Calculated properties

Within r²SCAN+rVV10, one Ar atom in borosilicate glass with four B to 15 Si (modelled as Si30B8O72) (at one cell's bottleneck, in a ring of 6 Si, 2 B and 8 O atoms, centred 2.02 Å from the nearest atom of the undisturbed glass, closest contact Ar to O 2.57 Å, at the transition state) (remark: the glass is a bond-switching model) is found to have a q_Bader(Ar) of -0.01 e, a Δr_max of the host atoms of 0.57 Å and a strain energy E_strain of the host glass of 0.66 eV.

Within HSE06, substitutional Mo on the Ga site in ordered Ga0.125Al0.875N (space group Cm) (ordered alloy) is found to have a highest stable charge q of 3 e.

Within BEEF-vdW on rescaled rev-vdW-DF2 geometries, Ag_Al in the surface plane of γ-TiAl(110) (Al termination) (Miller indices refer to the four-atom cell) (remark: the same calculation in rev-vdW-DF2 missed its lab check on pure metals) is found to have an Ag-for-Al substitution energy vs. solid silver and aluminum of 0.36 eV and a segregation energy ΔE_seg referenced to a like site 5.5 Å beneath the surface (negative values favour this site) of -0.75 eV.

An O atom (bonded to 2 In and 2 Zn; 2.30 Å from the defect) at interstitial H (charge +1; as a hydroxyl; nearest metals Zn at 2.3 Å, Zn at 2.6 Å, Zn at 2.7 Å, In at 2.8 Å and In at 2.8 Å) in amorphous InGaZnO_x (In/Ga/Zn molar ratio 4/2/3) was studied in LAK on r²SCAN geometries (remark: such values missed their lab check; a learned potential made the glass), where its ¹⁷O C_Q equals 2.90 MHz.

MoCl3* → MoCl2* + Cl* on Mo(111) was studied in RPBE//rev-vdW-DF2 (remark: this method puts whole depositions too far uphill), where its reaction energy relative to isolated adsorbed species, without coadsorbate interactions equals -0.14 eV.

Within HSE06, near-interface H interstitial in the o-Hf0.5Zr0.5O2(100)/a-SiO2 stack (4.1 Å into the orthorhombic Hf0.5Zr0.5O2 from interface 2, bonded to 1 O at charge +1, bonded to 1 Hf + 2 Zr at charge -1) (remark: one site in one model; one charge is only metastable; the H stays a proton, with its electrons on the stack's own atoms; its depth differs with its charge; this method missed its lab check; includes rebonding) is found to have a vertical level above valence band of orthorhombic Hf0.5Zr0.5O2 (charge 0 to +1) of 3.73 eV, a reorganisation energy released in charge state +1 after vertical charge transition from 0 of 2.09 eV and a configuration coordinate displacement ΔQ for the +1/0 transition of 9.0 amu^½ Å.

Interstitial H next to interstitial H in C (space group Fd-3m) (charge 0, C3v symmetry, local vibrational mode: the 2nd highest of 3, shared by the defect's H and H) was studied in PBEsol at r²SCAN's lattice, where its vibrational frequency in the harmonic approximation equals 3491 cm^-1.

Substitutional La on the Si site in hafnon (hafnium(IV) silicate) (using elemental reference phases for the atomic chemical potentials) was studied in HSE06 (remark: a hybrid suits this metal reservoir poorly; not checked against measurements), where its defect formation energy at mid-gap equals 4.64 eV, its favored charge state for the Fermi level at the gap center equals -1 e, its defect formation energy at the valence band maximum (q = +3) equals 2.54 eV, its defect formation energy at the valence band maximum (q = +2) equals 3.21 eV, its defect formation energy at the valence band maximum (q = +1) equals 3.91 eV and its defect formation energy at the valence band maximum (q = 0) equals 6.04 eV.

Within HSE06, N on O's site in amorphous InGaZnO4 (at an O site originally bonded to Ga at 1.84 Å, Zn at 1.96 Å, In at 2.19 Å) (remark: a learned potential made the glass; not checked against measurements, and a related check on crystals missed; the RPA puts such levels lower in energy; one site in one model; includes a lasting rearrangement of the glass) is found to have an E_c − ε(+/-) of 0.82 eV.

Within r²SCAN, a regular Si-Ge bond near the interface of SiO2 on Ge(001) (0.2 Å into the amorphous SiO2 from interface 2, total charge 0, reaction: Si-Ge + H2 → Si-H + H-Ge) (remark: one path at one site in one model; the reactants have a lower arrangement; not checked against measurements) is found to have a forward energy barrier of 2.05 eV and a reaction energy ΔE_r (E_FS − E_IS) of 0.80 eV.

Within r²SCAN, m-ZrO2 (P21/c) (at zero stress) (remark: not checked against measurements) is found to have a mean high-frequency relative permittivity of 4.86.

a single O2 molecule in an interstitial position in amorphous 2:1 In-Zn oxide (at a site beside a void where it rests at charge 0 as a triplet O2 molecule, with O bonded to Zn at 2.33 Å, and O bonded to Zn at 2.35 Å, Fermi level at the conduction band minimum, against O2 gas) was studied in HSE06 (remark: a learned potential made the glass; not checked against measurements, and a related check on crystals missed; without dispersion; one site in one model; includes a lasting rearrangement of the glass), where its E_f (q = -1) equals 0.47 eV and its E_f (q = -2) equals -0.11 eV.

the gas-phase ion-pair formation e⁻ + RuH2(CO)2 → RuH2(CO)⁻ + CO⁺ + e⁻ was studied in PBE0-D3(BJ)//ωB97X-D3(BJ) (remark: not checked against measurements), where its reaction threshold energy from thermochemistry at 0 K equals 14.77 eV.

the decomposition SiClCH3* → SiCH3* + Cl* over Si-terminated IrSi(011), indexed with b < a < c was studied in harmonic transition-state theory on r²SCAN+rVV10//rev-vdW-DF2 (remark: the same calculation in rev-vdW-DF2 missed its lab check on barriers), where its log10 k_f(200 °C) in s⁻¹ equals 10.2, its log10 k_f(300 °C) in s⁻¹ equals 10.7, its log10 k_f(400 °C) in s⁻¹ equals 11.1 and its common logarithm of the rate constant of the back reaction in s⁻¹ per site, at 300 °C and unit coverages equals 9.9.

TlBi2 (space group P6/mmm) (DFT-r2SCAN optimised crystal structure) was studied in LAK (remark: without dispersion, so weakly bound layers or chains may lie too far apart; the lattice has imaginary phonons at 295 K in one or more functionals), where its average Fermi velocity equals 12.7 ×10⁵ m/s.

the gas-phase dissociation ZrCl4(py)⁺ → ZrCl4⁺ + pyridine (py: pyridine) was studied in ωB97M-V//ωB97X-D3(BJ) (remark: not checked against measurements), where its 0 K dissociation energy equals 2.75 eV.

the gas-phase dissociative ionization e⁻ + MeN=CH2 → CH3NCH⁺ + H + 2 e⁻ (parent molecule: N-methylmethanimine) was studied in CCSD(T)//ωB97X-D3(BJ), where its reaction threshold energy from thermochemistry at 0 K equals 10.35 eV.

Within r²SCAN+rVV10, the short-circuited TiB2/wz-Al0.67Sc0.33N/TiB2 heterostructure (Ti-terminated electrodes, all layers (0001)-oriented) (thickness 8 cation layers, zigzag-chain ordering of the minority cation, TiB2 in the AlB2 structure strained to the film's in-plane lattice, single domain, abrupt interfaces) (remark: not checked against measurements; the electrode is strained by up to 6.8%) is found to have an out-of-plane polarization ratio P_mid-film/P_bulk of 107 %.

A Si atom (bonded to 3 O at 1.63 to 1.65 Å and 1 Si at 2.47 Å; 1.4 Å from the defect's centre; 5.9 Å into the amorphous SiO2 from the interface) at an O vacancy (charge 0; 5.6 Å into the amorphous SiO2 from the interface) in a stack of SiO2/strained-Si0.75Ge0.25(001) (in-plane lattice constant of Si) was studied in HSE06 (remark: one small model of the interface; the alloy is an ordered stand-in), where its q_Si (IAO, ground state) equals 1.39 e.

an O2 molecule at an interstitial site in amorphous InGaZnO with an In:Ga:Zn ratio of 2:1:2 was studied in r²SCAN (remark: a learned potential made the glass; not checked against measurements, and a related check on crystals missed), where its standard deviation over sites beside voids of the effective correlation energy U equals 0.16 eV.

Within RPBE, diffusion of the interstitial H in bulk rock-salt TiN (remark: not checked against measurements) is found to have a migration energy of 0.19 eV.

N on O's site in amorphous In-Zn oxide (In:Zn = 1:1) (at an O site originally bonded to Zn at 1.96 Å, In at 2.02 Å, In at 2.14 Å, Fermi level at the conduction band minimum, against ½N2 and ½O2) was studied in DD-PBE0 (remark: a learned potential made the glass; not checked against measurements, and a related check on crystals missed; one site in one model), where its E_f (q = +1) equals 5.36 eV and its E_f (q = -1) equals 4.15 eV.

Within optB88-vdW//rev-vdW-DF2, the reaction Cu(CF3C(O)CC(CF3)O)(cod)* → Cu(cod)* + CF3C(O)CC(CF3)O* on Al-terminated θ-CuAl2(001) (cod: 1,5-cyclooctadiene) (remark: the same calculation in rev-vdW-DF2 missed its lab check; the barrier may be far too high, as the path may not begin at the reactant's lowest pose) is found to have an intrinsic activation energy of the surface step, from the adsorbed reactant of 0.45 eV.

Ge-alloyed BaTiO3 perovskite with 1 Ge on the Ti sublattice per 8 formula units (sp. gr. R3m, zero applied stress) was studied in r²SCAN+rVV10 (remark: not checked against measurements), where its ⟨Ba–X⟩ bond length equals 2.818 Å, its minimum first-shell bond length R_min of Ba equals 2.771 Å, its CN_eff(Ba) equals 11.9, its largest barium shift from the ideal position equals 0.08 Å, its ⟨Ti–X⟩ bond length equals 1.963 Å and its minimum first-shell bond length R_min of Ti equals 1.876 Å.